Computed values

## WMoTeSe3, nanosheet
DFT-PBEsol results
mixing energy relative to isostructural WMoSe4 and WMoTe4 sheets: 8.471 meV/atom